When an O atom (bonded to 4 In; 3.12 Å from the defect) at an O vacancy (charge 0; the missing O was bonded to 1 In, 1 Ga and 1 Zn; nearest metals Zn at 1.5 Å, Ga at 1.7 Å, In at 2.1 Å, Ga at 2.9 Å and Zn at 3.5 Å) in amorphous multicomponent oxide with In, Ga and Zn cations in a mole ratio of 2:1:1 is calculated with r²SCAN (remark: not checked against measurements; a learned potential made the glass; with the core hole its sign may differ), the initial-state contribution to the O 1s binding energy shift from the average over O atoms in the defect-free film is -0.46 eV and the ΔEB(O 1s, initial state) with respect to the same site in the defect-free cell is -0.06 eV.
When an O atom (neighbours In at 2.06 Å (which has 4 O), Zn at 2.16 Å (5 O), In at 2.21 Å (6 O), In at 2.24 Å (6 O)) in amorphous InGaZnO4 (defect-free, quenched sample 8) is calculated with r²SCAN (remark: not checked against measurements; a learned potential made the glass), the initial-state contribution to the O 1s binding energy shift from the average over O atoms in the defect-free film is -0.17 eV.
We ran r²SCAN on an O atom (bonded to 2 In and 1 Ga; 3.05 Å from the defect) at an O vacancy (charge +2; the missing O was bonded to 1 In and 3 Ga; nearest metals In at 2.0 Å, Ga at 2.3 Å, Ga at 2.5 Å, Ga at 2.6 Å and Ga at 2.9 Å) in amorphous InGaO_x (In/Ga = 1/1) (remark: not checked against measurements; a learned potential made the glass; without the cell's charged background, about 0.2 eV higher per unit of positive charge; with the core hole its sign may differ) and found that its initial-state contribution to the O 1s binding energy shift from the average over O atoms in the defect-free film is 0.33 eV and its ΔEB(O 1s, initial state) with respect to the same site in the defect-free cell is 0.18 eV.
When an O atom (bonded to 1 Ga and 3 Zn; 2.88 Å from the defect) at an O vacancy holding one H (charge +1; as H on metal; the missing O was bonded to 2 Ga and 1 Zn; nearest metals Ga at 1.8 Å, Zn at 1.9 Å, Zn at 2.5 Å, Ga at 3.2 Å and Zn at 3.6 Å) in amorphous GaZnO_x (Ga/Zn = 1/2) is calculated with r²SCAN (remark: not checked against measurements; a learned potential made the glass; includes a lasting rearrangement of the glass; without the cell's charged background, about 0.2 eV higher per unit of positive charge; with the core hole its sign may differ), the initial-state contribution to the O 1s binding energy shift from the average over O atoms in the defect-free film is 0.02 eV and the ΔEB(O 1s, initial state) with respect to the same site in the defect-free cell is 0.10 eV.
We ran r²SCAN on an O atom (bonded to 1 In, 2 Ga and 1 Zn; 2.52 Å from the defect) at an O vacancy holding one H (charge +1; as H on metal; the missing O was bonded to 1 In and 2 Ga; nearest metals Ga at 1.8 Å, In at 2.1 Å, Ga at 2.8 Å, Ga at 3.2 Å and Ga at 3.2 Å) in amorphous multicomponent oxide with In, Ga and Zn cations in a mole ratio of 1:3:2 (remark: not checked against measurements; a learned potential made the glass; without the cell's charged background, about 0.2 eV higher per unit of positive charge; with the core hole its sign may differ) and found that its initial-state contribution to the O 1s binding energy shift from the average over O atoms in the defect-free film is 0.15 eV and its ΔEB(O 1s, initial state) with respect to the same site in the defect-free cell is 0.01 eV.
We ran r²SCAN on an O atom (of a hydroxyl; neighbours In at 2.11 Å (which has 6 O), In at 2.13 Å (6 O); H at 0.973 Å; 0.97 Å from the defect) at interstitial H (charge +1; as a hydroxyl; nearest metals In at 2.6 Å, In at 2.6 Å, Ga at 2.7 Å, In at 3.1 Å and Zn at 3.2 Å) in amorphous multicomponent oxide with In, Ga and Zn cations in a mole ratio of 10:1:1 (remark: not checked against measurements; a learned potential made the glass; without the cell's charged background, about 0.2 eV higher per unit of positive charge; with the core hole its sign may differ) and found that its initial-state contribution to the O 1s binding energy shift from the average over O atoms in the defect-free film is 1.20 eV and its ΔEB(O 1s, initial state) with respect to the same site in the defect-free cell is 1.43 eV.
When an O atom (bonded to 4 Zn; 2.68 Å from the defect) at interstitial H (charge -1; as H on metal; nearest metals Zn at 1.6 Å, Zn at 1.8 Å, Zn at 1.9 Å, Zn at 3.3 Å and Zn at 3.4 Å) in amorphous GaZnO_x (Ga/Zn = 1/5) is calculated with r²SCAN (remark: not checked against measurements; a learned potential made the glass; usually not the lowest form at this charge; without the cell's charged background, about 0.2 eV higher per unit of positive charge; with the core hole its sign may differ), the initial-state contribution to the O 1s binding energy shift from the average over O atoms in the defect-free film is -0.18 eV and the ΔEB(O 1s, initial state) with respect to the same site in the defect-free cell is -0.52 eV.
We ran r²SCAN on an O atom (neighbours Ga at 1.86 Å (which has 5 O), Zn at 1.95 Å (4 O), In at 2.08 Å (5 O); 3.62 Å from the defect) at an O vacancy holding one H (charge -1; as H on metal; the missing O was bonded to 1 In, 2 Ga and 1 Zn; nearest metals Zn at 1.8 Å, In at 2.2 Å, Ga at 2.4 Å, Ga at 3.1 Å and Zn at 3.4 Å) in amorphous multicomponent oxide with In, Ga and Zn cations in a mole ratio of 1:2:1 (remark: not checked against measurements; a learned potential made the glass; it may ionize in a larger cell; metals trap two of the electrons, and in HSE06 such forms are almost never as stable as charge +1; without the cell's charged background, about 0.2 eV higher per unit of positive charge; with the core hole its sign may differ) and found that its initial-state contribution to the O 1s binding energy shift from the average over O atoms in the defect-free film is -0.73 eV and its ΔEB(O 1s, initial state) with respect to the same site in the defect-free cell is -0.74 eV.
We ran r²SCAN on an O atom (bonded to 2 In and 1 Ga; 2.57 Å from the defect) at an O vacancy holding one H (charge +1; as H on metal; the missing O was bonded to 4 In; nearest metals In at 2.1 Å, In at 2.2 Å, In at 2.3 Å, Ga at 3.3 Å and In at 3.6 Å) in amorphous InGaO_x (In/Ga = 1/2) (remark: not checked against measurements; a learned potential made the glass; without the cell's charged background, about 0.2 eV higher per unit of positive charge; with the core hole its sign may differ) and found that its initial-state contribution to the O 1s binding energy shift from the average over O atoms in the defect-free film is -0.03 eV and its ΔEB(O 1s, initial state) with respect to the same site in the defect-free cell is -0.11 eV.
We ran r²SCAN on an O atom (bonded to 2 Ga and 1 Zn; 2.71 Å from the defect) at interstitial H (charge -1; as H on metal; nearest metals Ga at 1.6 Å, Ga at 2.1 Å, Ga at 3.0 Å, Ga at 3.1 Å and Zn at 3.3 Å) in amorphous GaZnO_x (Ga/Zn = 5/1) (remark: not checked against measurements; a learned potential made the glass; usually not the lowest form at this charge; includes a lasting rearrangement of the glass; without the cell's charged background, about 0.2 eV higher per unit of positive charge; with the core hole its sign may differ) and found that its initial-state contribution to the O 1s binding energy shift from the average over O atoms in the defect-free film is 0.29 eV and its ΔEB(O 1s, initial state) with respect to the same site in the defect-free cell is 0.16 eV.
We ran r²SCAN on an O atom (bonded to 2 In and 1 Ga; 2.89 Å from the defect) at an O vacancy (charge +2; the missing O was bonded to 3 In; nearest metals In at 2.3 Å, In at 2.4 Å, In at 2.7 Å, Ga at 3.0 Å and Zn at 3.1 Å) in amorphous multicomponent oxide with In, Ga and Zn cations in a mole ratio of 4:2:3 (remark: not checked against measurements; a learned potential made the glass; includes a lasting rearrangement of the glass; without the cell's charged background, about 0.2 eV higher per unit of positive charge; with the core hole its sign may differ) and found that its initial-state contribution to the O 1s binding energy shift from the average over O atoms in the defect-free film is 0.00 eV and its ΔEB(O 1s, initial state) with respect to the same site in the defect-free cell is 0.37 eV.
When an O atom (bonded to 1 In and 3 Zn; 3.97 Å from the defect) at interstitial H (charge +1; as a hydroxyl; nearest metals Zn at 2.4 Å, Zn at 2.4 Å, Zn at 2.5 Å, Zn at 2.9 Å and Zn at 2.9 Å) in amorphous InZnO_x (In/Zn = 1/3) is calculated with r²SCAN (remark: not checked against measurements; a learned potential made the glass; without the cell's charged background, about 0.2 eV higher per unit of positive charge; with the core hole its sign may differ), the initial-state contribution to the O 1s binding energy shift from the average over O atoms in the defect-free film is 0.49 eV and the ΔEB(O 1s, initial state) with respect to the same site in the defect-free cell is 0.01 eV.
We ran r²SCAN on an O atom (bonded to 3 Ga; 3.43 Å from the defect) at interstitial H (charge -1; as H on metal; nearest metals Ga at 1.6 Å, Ga at 1.7 Å, Ga at 2.5 Å, Ga at 2.6 Å and Ga at 3.2 Å) in glassy Ga2O3 (remark: not checked against measurements; a learned potential made the glass; usually not the lowest form at this charge; without the cell's charged background, about 0.2 eV higher per unit of positive charge; with the core hole its sign may differ) and found that its initial-state contribution to the O 1s binding energy shift from the average over O atoms in the defect-free film is -0.07 eV and its ΔEB(O 1s, initial state) with respect to the same site in the defect-free cell is -0.20 eV.
We ran r²SCAN on an O atom (bonded to 3 In and 1 Zn; 2.68 Å from the defect) at an O vacancy holding one H (charge +1; as H on metal; the missing O was bonded to 2 In and 2 Zn; nearest metals Zn at 1.8 Å, In at 2.1 Å, In at 2.5 Å, Zn at 2.6 Å and In at 3.1 Å) in amorphous multicomponent oxide with In, Ga and Zn cations in a mole ratio of 3:1:2 (remark: not checked against measurements; a learned potential made the glass; without the cell's charged background, about 0.2 eV higher per unit of positive charge; with the core hole its sign may differ) and found that its initial-state contribution to the O 1s binding energy shift from the average over O atoms in the defect-free film is 0.06 eV and its ΔEB(O 1s, initial state) with respect to the same site in the defect-free cell is 0.11 eV.
When an O atom (bonded to 3 In and 1 Zn; 3.67 Å from the defect) at an O vacancy (charge +2; the missing O was bonded to 2 In, 1 Ga and 1 Zn; nearest metals Ga at 2.3 Å, In at 2.3 Å, In at 2.5 Å, Zn at 2.7 Å and In at 3.6 Å) in amorphous multicomponent oxide with In, Ga and Zn cations in a mole ratio of 4:1:1 is calculated with r²SCAN (remark: not checked against measurements; a learned potential made the glass; includes a lasting rearrangement of the glass; without the cell's charged background, about 0.2 eV higher per unit of positive charge; with the core hole its sign may differ), the initial-state contribution to the O 1s binding energy shift from the average over O atoms in the defect-free film is 0.34 eV and the ΔEB(O 1s, initial state) with respect to the same site in the defect-free cell is 0.22 eV.
When an O atom (bonded to 3 In and 1 Zn; 2.59 Å from the defect) at an O vacancy holding two H (charge +2; as one H on metal and a hydroxyl; the missing O was bonded to 2 In and 1 Zn; nearest metals Zn at 1.9 Å, In at 2.0 Å, In at 2.3 Å, In at 3.2 Å and In at 3.4 Å) in amorphous InZnO_x (In/Zn = 1/1) is calculated with r²SCAN (remark: not checked against measurements; a learned potential made the glass; without the cell's charged background, about 0.2 eV higher per unit of positive charge; with the core hole its sign may differ), the initial-state contribution to the O 1s binding energy shift from the average over O atoms in the defect-free film is -0.04 eV and the ΔEB(O 1s, initial state) with respect to the same site in the defect-free cell is -0.04 eV.